DFT results

According to optB86b-vdW, CrMo2Ir6Zn3 (space group Cmmm) (remark: doubtful: it includes the strain energy of another functional's geometry) has a MoIr2Zn–CrIr2Zn mixing energy (P4/mmm endmembers as reference) of 7.836 meV/atom.